Relaxed structures from a DFT study of interstitial O near the interface of amorphous ZrO2 on amorphous Al2O3

They can include metastable forms and reference structures, such as a clean host or a free molecule. Learned potentials proposed many of the starting structures, and made any amorphous part.

A periodic cell (Al52O159Zr40, charge +2), relaxed in r2SCAN:
251
Lattice="11 0 0 0 11 0 0 0 23.5601" pbc="T T T"
O 0.693 4.51 0.098
Zr 0.004 6.535 0.183
Zr 1.123 9.473 0.269
Zr 4.6 2.233 0.412
O 2.324 0.142 0.494
O 9.587 3.094 0.513
O 3.827 5.372 0.506
O 6.918 7.186 0.501
Zr 8.094 1.791 0.78
O 9.839 8.133 1.005
Zr 7.902 8.858 1.028
Zr 4.409 9.998 1.046
O 1.353 7.655 1.432
O 8.508 10.908 1.377
O 4.295 7.749 1.45
O 0.828 1.913 1.608
O 7.448 4.954 1.554
O 6.214 9.781 1.787
Zr 5.411 5.739 1.872
O 4.303 1.022 1.976
O 4.995 3.621 2.017
Zr 10.988 3.762 2.128
O 10.196 5.735 2.077
O 0.578 9.974 2.215
O 6.952 1.61 2.56
Zr 2.01 0.585 2.728
O 3.195 9.809 2.72
O 1.684 4.29 2.929
Zr 10.66 8.194 2.89
O 8.469 8.977 3.088
Zr 8.361 5.351 3.337
O 6.695 6.7 3.332
Zr 3.005 7.872 3.293
O 3.981 6.095 3.381
Zr 7.438 10.784 3.376
Zr 5.194 2.301 3.571
O 9.542 3.588 3.61
O 1.224 7.082 3.914
O 3.321 1.496 4.114
O 6.994 3.923 4.168
O 9.034 0.708 4.272
O 9.456 6.998 4.29
O 0.951 0.772 4.426
Zr 2.727 4.832 4.494
O 6.085 9.627 4.465
O 4.443 3.799 4.705
Zr 7.502 7.948 4.846
O 0.002 9.053 4.789
Zr 8.384 2.517 5.035
O 6.485 1.494 5.178
O 3.469 8.281 5.273
O 1.732 3.322 5.534
Zr 10.436 10.805 5.522
O 7.593 5.991 5.643
Zr 0.103 7.141 5.728
O 8.602 9.522 5.712
Zr 2.373 1.394 5.943
Zr 5.914 4.722 5.892
O 1.675 5.816 5.997
Zr 4.854 9.513 6.143
O 10.123 2.079 6.294
O 4.227 5.852 6.339
O 4.195 0.468 6.424
O 10.202 5.363 6.361
O 6.489 8.314 6.62
O 7.705 3.518 6.694
O 1.356 10.824 6.684
Zr 0.671 4.083 7.077
O 4.959 3.296 7.177
Zr 2.979 6.982 7.349
O 1.087 8.067 7.264
Zr 5.923 1.49 7.438
Zr 8.476 5.33 7.547
O 7.915 0.786 7.604
Zr 7.939 9.539 7.628
O 10.052 10.444 7.588
O 1.643 2.354 7.884
O 6.415 5.452 7.891
O 8.936 7.45 7.874
O 3.758 8.786 7.939
O 5.94 10.367 7.925
Zr 9.664 1.567 8.244
O 10.038 3.758 8.435
O 1.474 5.558 8.389
Zr 0.957 9.861 8.392
Zr 5.175 4.326 8.94
O 4.4 1.226 9.083
O 6.43 2.656 9.187
O 3.971 6.241 9.345
O 0.141 0.714 9.537
Zr 4.452 10.148 9.458
O 2.458 10.756 9.467
O 3.266 3.718 9.589
O 8.507 5.506 9.622
O 8.511 9.428 9.624
Zr 2.296 1.801 9.774
O 10.902 8.726 9.871
Zr 9.297 7.372 9.956
O 9.04 2.095 10.12
O 1.303 8.421 10.096
O 5.897 8.511 10.106
Zr 2.09 5.232 10.169
O 0.916 3.657 10.629
Zr 9.582 4.003 10.613
Zr 5.606 1.961 10.931
O 5.829 10.959 10.856
O 5.498 4.181 11.027
Zr 4.675 7.298 11.001
O 10.634 6.085 11.098
O 3.653 9.095 11.23
Zr 7.364 9.708 11.261
Zr 10.285 0.83 11.448
O 2.522 6.876 11.41
O 3.694 1.811 11.472
O 8.405 7.86 11.654
O 1.329 1.419 11.813
O 8.316 0.361 11.963
O 8.232 4.424 12.127
O 10.216 2.732 12.237
O 6.187 6.558 12.215
Zr 1.755 8.917 12.159
Al 6.518 4.794 12.268
O 3.228 5.963 12.335
Al 0.916 3.196 12.392
O 0.064 10.036 12.352
O 6.487 2.168 12.816
Al 2.799 1.319 12.936
Al 10.741 6.239 12.901
Al 7.536 7.359 13.168
O 6.959 9.118 13.2
O 0.669 4.772 13.259
O 1.05 7.414 13.363
Al 8.147 1.414 13.465
O 2.168 10.533 13.506
O 2.234 2.934 13.597
O 9.075 6.296 13.685
O 4.28 0.7 13.816
O 9.859 0.789 13.847
O 6.583 4.633 14.037
Al 2.702 6.61 14.023
O 3.49 8.266 14.054
Al 0.31 10.745 14.147
Al 8.373 4.583 14.165
Al 5.659 1.641 14.314
O 8.658 2.86 14.441
Al 3.668 10.111 14.508
O 4.352 5.924 14.626
O 7.042 0.555 14.668
Al 6.871 9.8 14.826
Al 1.502 4.06 14.907
O 6.767 7.278 14.903
O 0.852 1.226 15.14
Al 10.207 2.149 15.126
Al 4.938 7.599 15.152
Al 5.372 4.66 15.309
O 1.938 5.775 15.38
O 5.205 9.502 15.366
O 10.804 9.663 15.427
O 5.204 2.853 15.536
O 10.816 3.835 15.552
O 8.199 9.199 15.816
O 8.389 5.215 15.969
O 3.089 10.834 16.008
Al 8.175 7.323 16.086
O 2.385 3.191 16.225
Al 2.175 1.353 16.286
O 9.946 7.09 16.376
O 9.592 1.225 16.497
Al 10.188 5.192 16.644
Al 9.286 10.428 16.568
Al 0.019 8.459 16.704
O 4.324 7.403 16.799
O 5.796 4.913 17.059
Al 2.163 6.237 17.098
Al 5.457 2.433 17.32
Al 4.286 10.358 17.294
O 1.595 7.932 17.362
O 5.274 0.76 17.503
O 7.198 2.867 17.532
Al 7.591 4.675 17.511
O 0.619 5.544 17.62
Al 8.46 1.671 17.743
O 7.332 7.159 17.662
O 10.299 9.688 17.835
O 7.973 10.987 17.791
O 2.423 1.54 17.991
Al 2.488 3.383 18.02
Al 5.589 7.631 17.979
O 9.489 4.362 18.108
O 3.126 5.204 18.153
O 5.492 9.355 18.206
O 2.909 10.085 18.445
O 4.342 3.173 18.572
Al 4.85 4.985 18.645
Al 2.073 8.664 18.909
Al 6.852 10.247 18.885
O 1.085 3.563 19.148
O 9.096 2.037 19.315
Al 0.056 5.071 19.282
O 7.542 5.123 19.262
O 5.281 6.597 19.342
Al 7.983 6.956 19.441
Al 10.626 10.374 19.439
Al 2.599 0.516 19.505
O 9.715 6.82 19.66
O 7.638 8.842 19.656
O 0.778 0.633 19.771
Al 8.734 3.817 19.762
O 0.62 8.982 19.864
O 2.992 7.91 20.181
O 6.644 0.418 20.266
O 1.055 6.221 20.274
Al 0.893 2.32 20.387
O 5.266 4.428 20.434
O 2.656 2.022 20.502
Al 3.895 3.223 20.606
Al 10.95 7.556 20.638
O 9.372 10.756 20.58
Al 8.21 1.26 20.699
O 10.168 4.215 20.737
O 3.676 10.65 20.789
O 7.747 3.006 21.011
Al 2.644 6.311 21.038
Al 5.723 6.066 21.124
O 7.254 6.969 21.164
Al 5.229 0.286 21.442
O 2.922 4.544 21.375
Al 7.203 8.707 21.358
Al 3.93 8.895 21.352
O 4.99 2.217 21.602
O 5.619 9.37 21.646
Al 6.315 3.445 21.823
O 4.345 6.949 21.896
O 0.374 2.409 22.095
O 0.058 8.091 22.336
Al 9.453 10.612 22.336
O 8.412 1.014 22.475
Al 10.292 3.856 22.543
O 6.369 5.054 22.535
O 8.31 9.284 22.594
O 1.995 6.408 22.764
O 9.372 5.51 22.92
O 3.128 8.89 23.043
O 0.018 10.95 23.027
Al 2.471 4.551 23.145
O 5.1 0.333 23.227
Al 1.242 1.527 23.441
O 2.725 2.777 23.438
O 6.535 2.707 23.49
Al 7.703 5.703 23.476
Al 3.497 7.092 23.529

A periodic cell (Al52O159Zr40, charge +1, net moment 1 μB), relaxed in r2SCAN:
251
Lattice="11 0 0 0 11 0 0 0 23.5601" pbc="T T T"
O 0.714 4.528 0.114
Zr 0.031 6.562 0.158
Zr 1.096 9.48 0.347
Zr 4.613 2.266 0.416
O 2.297 0.157 0.52
O 9.607 3.104 0.507
O 3.834 5.37 0.481
O 6.989 7.188 0.532
Zr 8.106 1.814 0.777
O 9.939 8.233 0.976
Zr 7.944 8.87 0.99
Zr 4.423 10.003 0.996
O 1.402 7.613 1.436
O 4.328 7.741 1.41
O 8.52 10.927 1.38
O 7.439 4.942 1.588
O 0.857 1.959 1.651
O 6.237 9.777 1.741
Zr 5.375 5.747 1.897
O 4.305 1.046 1.977
O 4.985 3.646 2.029
O 10.191 5.828 2.102
Zr 10.995 3.818 2.154
O 0.6 9.919 2.325
O 6.94 1.629 2.552
O 3.207 9.83 2.622
Zr 2.042 0.601 2.746
Zr 10.578 8.118 2.933
O 1.604 4.389 3.06
O 8.478 8.923 3.062
Zr 2.957 7.89 3.202
Zr 7.427 10.779 3.321
Zr 8.32 5.329 3.384
O 3.914 6.096 3.354
O 6.655 6.681 3.378
Zr 5.167 2.328 3.592
O 9.509 3.583 3.592
O 1.171 7.24 4.018
O 3.269 1.585 4.106
O 6.961 3.93 4.214
O 9 0.707 4.251
O 9.422 6.957 4.36
O 0.985 0.731 4.487
O 6.181 9.637 4.482
Zr 2.727 4.891 4.612
O 4.433 3.846 4.732
Zr 7.488 7.913 4.859
O 10.761 9.052 4.946
Zr 8.308 2.502 5.028
O 3.518 8.431 5.04
O 6.436 1.505 5.158
O 1.762 3.359 5.628
Zr 10.415 10.995 5.585
O 7.55 5.959 5.711
O 8.669 9.49 5.699
Zr 0.097 7.138 5.91
Zr 2.371 1.403 6.017
Zr 5.841 4.751 5.998
O 1.686 5.862 6.122
Zr 4.801 9.456 6.137
O 4.185 0.418 6.269
O 10.039 2.011 6.281
O 10.201 5.355 6.43
O 4.215 5.935 6.396
O 6.502 8.347 6.616
O 7.701 3.451 6.741
O 1.295 10.893 6.814
O 4.856 3.261 7.211
Zr 0.744 4.136 7.232
O 1.304 8.13 7.313
Zr 5.775 1.423 7.427
O 7.808 0.816 7.558
Zr 8.454 5.186 7.583
O 9.933 10.533 7.604
Zr 2.959 6.889 7.693
Zr 7.831 9.668 7.658
O 8.608 7.508 7.826
O 10.079 7.705 7.83
O 1.598 2.362 7.92
O 3.857 8.722 7.94
O 5.863 10.372 7.944
O 6.416 5.292 7.994
Zr 9.545 1.629 8.297
O 10.013 3.729 8.424
O 1.583 5.463 8.529
Zr 0.697 9.792 8.456
O 3.968 0.994 8.838
Zr 5.09 4.194 9.062
O 6.184 2.4 9.237
O 4.133 6.063 9.429
O 0.026 0.767 9.54
Zr 4.324 10.053 9.524
O 8.654 5.592 9.586
O 8.469 9.483 9.591
Zr 2.26 1.748 9.775
O 3.212 3.652 9.798
O 2.193 10.397 9.779
Zr 9.461 7.494 9.996
O 8.924 2.195 10.144
O 0.095 8.735 10.13
O 5.84 8.511 10.151
O 2.332 7.434 10.271
Zr 2.143 5.363 10.501
O 0.811 3.764 10.655
Zr 9.627 4.076 10.659
O 5.825 10.975 10.677
O 5.625 4.056 11.09
O 10.645 6.115 11.131
Zr 4.526 7.295 11.082
Zr 5.674 1.903 11.158
Zr 7.281 9.679 11.238
O 3.74 1.602 11.432
O 3.722 9.145 11.448
Zr 10.198 0.853 11.484
O 8.453 7.907 11.65
Zr 1.603 8.978 11.598
O 1.319 1.456 11.754
O 8.202 0.405 11.976
O 8.271 4.485 12.174
O 3.278 5.938 12.196
O 6.198 6.58 12.224
O 10.204 2.732 12.291
Al 6.542 4.845 12.312
O 10.971 10.134 12.324
Al 0.912 3.191 12.371
Al 2.773 1.243 12.906
Al 10.799 6.312 12.903
O 6.494 2.163 12.987
O 1.172 7.48 13.031
O 0.708 4.807 13.216
Al 7.555 7.384 13.158
O 6.947 9.137 13.202
O 2.145 10.49 13.404
O 2.261 2.926 13.536
Al 8.132 1.379 13.561
O 9.124 6.355 13.713
O 4.289 0.656 13.803
Al 2.781 6.608 13.805
O 9.826 0.758 13.886
O 6.636 4.639 14.075
O 3.592 8.209 14.127
Al 0.344 10.703 14.075
Al 8.425 4.588 14.169
Al 5.637 1.555 14.429
Al 3.615 10.037 14.429
O 8.673 2.857 14.486
O 4.4 5.872 14.655
O 7.042 0.5 14.76
Al 1.549 4.112 14.838
O 6.786 7.332 14.919
Al 6.864 9.73 14.87
O 0.883 1.228 15.063
Al 10.251 2.151 15.099
Al 4.926 7.543 15.181
Al 5.405 4.621 15.323
O 1.969 5.855 15.251
O 10.84 9.663 15.406
O 10.856 3.861 15.497
O 5.194 9.515 15.464
O 5.224 2.814 15.606
O 8.245 9.195 15.832
O 3.101 10.845 15.946
O 8.443 5.233 15.978
Al 8.223 7.323 16.08
Al 2.202 1.367 16.218
O 2.407 3.218 16.165
O 9.995 7.098 16.387
O 9.685 1.248 16.515
Al 9.339 10.446 16.539
Al 10.26 5.212 16.617
Al 0.065 8.473 16.689
O 4.3 7.349 16.837
Al 2.288 6.279 16.989
O 5.851 4.911 17.067
Al 4.342 10.32 17.184
O 1.636 7.943 17.338
Al 5.517 2.402 17.372
Al 7.639 4.697 17.513
O 5.337 0.719 17.554
O 7.256 2.877 17.558
O 0.73 5.536 17.551
Al 8.54 1.694 17.743
O 7.356 7.158 17.656
O 8.027 0.02 17.78
O 10.344 9.704 17.818
O 2.466 1.565 17.929
Al 2.513 3.408 17.959
Al 5.607 7.618 17.975
O 9.58 4.401 18.116
O 3.181 5.189 18.088
O 5.51 9.333 18.186
O 2.962 10.097 18.388
O 4.386 3.166 18.586
Al 4.887 4.982 18.627
Al 6.835 10.304 18.823
Al 2.126 8.681 18.871
O 1.139 3.564 19.132
Al 0.134 5.072 19.219
O 9.151 2.071 19.325
O 7.607 5.147 19.262
O 5.301 6.589 19.34
Al 2.648 0.531 19.436
Al 8.017 7.002 19.424
Al 10.669 10.389 19.417
O 9.742 6.891 19.646
O 7.642 8.9 19.623
O 0.825 0.65 19.729
Al 8.797 3.853 19.77
O 0.68 9.01 19.847
O 1.1 6.243 20.219
O 3.034 7.929 20.159
O 6.672 0.443 20.257
Al 0.945 2.322 20.375
O 5.313 4.438 20.432
O 2.702 2.018 20.475
Al 3.935 3.227 20.568
Al 0.002 7.58 20.606
O 9.426 10.789 20.574
Al 8.243 1.283 20.689
O 10.232 4.257 20.739
O 3.713 10.663 20.751
O 7.801 3.036 21.023
Al 2.682 6.322 21
Al 5.76 6.086 21.112
O 7.268 7.018 21.134
O 2.952 4.548 21.344
Al 7.215 8.755 21.318
Al 3.943 8.922 21.341
Al 5.248 0.318 21.426
O 5.024 2.238 21.589
O 5.633 9.396 21.679
Al 6.346 3.47 21.808
O 4.369 6.958 21.884
O 0.405 2.415 22.089
O 0.091 8.094 22.315
Al 9.476 10.633 22.323
O 8.418 1.024 22.473
Al 10.32 3.868 22.538
O 6.413 5.081 22.526
O 8.337 9.301 22.564
O 2.009 6.404 22.723
O 9.392 5.516 22.944
O 3.122 8.904 23.033
Al 2.485 4.558 23.111
O 0.008 10.963 23.08
O 5.09 0.375 23.214
O 2.734 2.787 23.433
Al 1.242 1.548 23.467
O 6.55 2.737 23.488
Al 7.726 5.684 23.519
Al 3.503 7.097 23.501

A periodic cell (Al52O159Zr40, charge +1, net moment 1 μB), relaxed in r2SCAN:
251
Lattice="11 0 0 0 11 0 0 0 23.5601" pbc="T T T"
O 0.735 4.512 0.097
Zr 0.043 6.54 0.162
Zr 1.144 9.481 0.272
Zr 4.617 2.256 0.428
O 2.34 0.153 0.468
O 9.623 3.091 0.501
O 3.87 5.352 0.466
O 6.992 7.166 0.505
Zr 8.111 1.818 0.77
O 9.915 8.171 0.969
Zr 7.951 8.842 0.994
Zr 4.44 10 0.995
O 1.397 7.644 1.423
O 4.348 7.725 1.404
O 8.537 10.93 1.354
O 0.873 1.924 1.615
O 7.475 4.917 1.564
O 6.255 9.77 1.716
Zr 5.427 5.725 1.884
O 4.307 1.041 1.986
O 5.01 3.628 2.039
O 10.231 5.75 2.068
Zr 0.022 3.779 2.151
O 0.607 9.971 2.215
O 6.963 1.63 2.557
O 3.199 9.806 2.604
Zr 2.03 0.573 2.737
Zr 10.676 8.168 2.889
O 1.681 4.26 3.037
O 8.527 8.956 3.048
Zr 3.009 7.854 3.19
O 6.72 6.681 3.331
Zr 7.487 10.789 3.301
Zr 8.366 5.327 3.363
O 3.984 6.07 3.351
Zr 5.196 2.313 3.612
O 9.555 3.572 3.613
O 1.252 7.03 3.92
O 3.341 1.452 4.174
O 7.006 3.928 4.213
O 9.026 0.676 4.284
O 9.484 6.975 4.29
O 6.189 9.642 4.403
O 0.955 0.766 4.45
Zr 2.748 4.887 4.575
O 4.449 3.822 4.738
Zr 7.548 7.95 4.832
O 0.037 9.062 4.758
O 3.55 8.403 5.024
Zr 8.385 2.5 5.069
O 6.459 1.507 5.21
Zr 10.42 10.792 5.57
O 1.772 3.394 5.664
O 7.619 6.005 5.684
Zr 0.15 7.165 5.721
O 8.657 9.474 5.741
Zr 2.277 1.421 5.975
Zr 5.919 4.745 5.974
Zr 4.891 9.496 6.045
O 1.739 5.884 6.107
O 10.093 1.974 6.284
O 4.146 0.503 6.427
O 4.268 5.907 6.41
O 10.272 5.436 6.453
O 6.496 8.299 6.564
O 7.803 3.526 6.732
O 1.317 10.85 6.791
O 5.01 3.284 7.215
Zr 0.758 4.206 7.26
O 1.048 8.078 7.288
Zr 5.894 1.419 7.44
Zr 2.953 6.939 7.547
O 7.896 0.789 7.606
Zr 8.509 5.373 7.598
Zr 7.916 9.534 7.65
O 10.007 10.419 7.638
O 3.822 8.818 7.688
O 1.502 2.346 7.943
O 5.92 10.329 7.892
O 6.459 5.364 7.966
O 8.951 7.541 7.955
Zr 9.628 1.621 8.259
O 10.045 3.808 8.452
Zr 0.82 9.781 8.475
O 1.629 5.538 8.565
O 4.055 0.996 8.688
Zr 5.199 4.236 9.038
O 6.207 2.391 9.284
O 2.644 8.084 9.423
O 4.136 6.038 9.533
Zr 4.294 9.919 9.453
O 0.03 0.75 9.582
O 3.298 3.564 9.644
O 8.551 5.597 9.643
O 8.453 9.524 9.665
Zr 2.142 1.748 9.793
O 2.255 10.591 9.756
Zr 9.417 7.518 10.005
O 8.957 2.198 10.118
O 5.754 8.486 10.142
O 0.111 8.715 10.12
Zr 2.31 5.148 10.448
O 0.923 3.658 10.645
Zr 9.578 4.115 10.643
O 2.244 7.338 10.586
O 5.717 10.961 10.625
O 5.575 4.036 11.112
O 10.562 6.063 11.146
Zr 5.645 1.887 11.176
Zr 4.476 7.31 11.18
Zr 7.214 9.705 11.224
O 3.677 1.622 11.376
Zr 10.107 0.897 11.48
O 3.649 9.171 11.509
O 8.352 7.907 11.637
Zr 1.509 9.046 11.746
O 1.247 1.417 11.809
O 8.09 0.466 11.971
O 8.209 4.473 12.178
O 3.214 5.855 12.227
O 10.169 2.777 12.271
Al 6.489 4.835 12.328
O 6.127 6.578 12.256
Al 0.879 3.179 12.396
O 10.87 10.134 12.358
Al 2.737 1.241 12.885
Al 10.756 6.283 12.898
O 6.413 2.186 13.022
O 1.106 7.489 13.061
O 0.668 4.788 13.24
Al 7.507 7.395 13.157
O 6.897 9.152 13.199
O 2.073 10.475 13.423
O 2.245 2.917 13.537
Al 8.054 1.404 13.58
O 9.078 6.358 13.709
O 4.237 0.64 13.773
Al 2.742 6.57 13.825
O 9.763 0.795 13.867
O 6.592 4.657 14.089
O 3.55 8.187 14.111
Al 0.264 10.738 14.094
Al 8.378 4.604 14.167
Al 3.571 10.023 14.422
Al 5.564 1.547 14.451
O 8.62 2.875 14.494
O 4.353 5.87 14.672
O 6.982 0.503 14.77
Al 1.507 4.099 14.851
O 6.744 7.342 14.919
Al 6.821 9.73 14.871
O 0.826 1.242 15.066
Al 10.193 2.169 15.108
Al 4.889 7.542 15.186
Al 5.364 4.622 15.334
O 1.922 5.843 15.265
O 10.786 9.678 15.412
O 10.815 3.859 15.512
O 5.143 9.512 15.451
O 5.165 2.826 15.605
O 8.203 9.194 15.83
O 3.051 10.834 15.932
O 8.407 5.245 15.978
Al 8.191 7.318 16.074
Al 2.157 1.358 16.219
O 2.366 3.207 16.168
O 9.966 7.103 16.378
O 9.628 1.241 16.504
Al 9.294 10.439 16.549
Al 10.222 5.215 16.623
Al 0.031 8.478 16.689
O 4.284 7.366 16.845
Al 2.236 6.27 16.999
O 5.823 4.911 17.07
Al 4.316 10.313 17.17
O 1.607 7.944 17.329
Al 5.477 2.41 17.364
O 5.279 0.732 17.486
Al 7.612 4.691 17.516
O 7.217 2.873 17.556
O 0.685 5.541 17.565
Al 8.495 1.686 17.743
O 7.341 7.157 17.658
O 7.988 0.011 17.78
O 10.309 9.702 17.822
O 2.433 1.553 17.927
Al 2.489 3.396 17.962
Al 5.596 7.622 17.979
O 9.54 4.384 18.103
O 3.151 5.188 18.079
O 5.506 9.343 18.182
O 2.948 10.086 18.38
O 4.35 3.165 18.581
Al 4.856 4.984 18.626
Al 6.845 10.268 18.849
Al 2.112 8.672 18.866
O 1.116 3.561 19.125
Al 0.107 5.073 19.234
O 9.136 2.055 19.312
O 7.59 5.142 19.265
O 5.288 6.586 19.336
Al 2.637 0.52 19.434
Al 8.018 6.985 19.422
Al 10.655 10.38 19.42
O 9.747 6.857 19.638
O 7.656 8.877 19.63
O 0.814 0.636 19.729
Al 8.778 3.838 19.762
O 0.663 8.995 19.835
O 6.664 0.433 20.247
O 1.094 6.229 20.231
O 3.024 7.921 20.153
Al 0.933 2.313 20.364
O 5.301 4.427 20.419
O 2.69 2.01 20.464
Al 3.923 3.217 20.567
Al 10.996 7.567 20.607
O 9.41 10.777 20.572
Al 8.235 1.271 20.685
O 10.215 4.237 20.729
O 3.711 10.653 20.742
O 7.78 3.019 21.004
Al 2.681 6.316 21.002
Al 5.769 6.067 21.099
O 7.275 7.001 21.131
O 2.947 4.542 21.335
Al 7.224 8.736 21.328
Al 3.955 8.91 21.323
Al 5.244 0.311 21.423
O 5.017 2.225 21.575
O 5.641 9.389 21.655
Al 6.336 3.453 21.801
O 4.382 6.947 21.864
O 0.411 2.41 22.076
O 0.106 8.085 22.308
Al 9.474 10.632 22.328
O 8.422 1.026 22.465
Al 10.335 3.858 22.533
O 6.426 5.064 22.508
O 8.341 9.293 22.568
O 2.033 6.402 22.734
O 9.41 5.505 22.92
O 3.157 8.888 23.017
O 0.034 10.955 23.029
Al 2.503 4.551 23.108
O 5.107 0.369 23.211
Al 1.268 1.536 23.439
O 2.751 2.781 23.417
O 6.546 2.726 23.478
Al 7.745 5.667 23.496
Al 3.546 7.08 23.488
